Calculated properties

amorphous In-Ga-Zn oxide (In:Ga:Zn = 5:1:6), Zn atom (bonded to 4 O at 1.94 to 2.12 Å), defect-free, quenched sample 4 by HSE06 on r2SCAN geometries (remark: such values missed their lab check; a learned potential made the glass) => QCC C_Q for Zn-67 26.0 MHz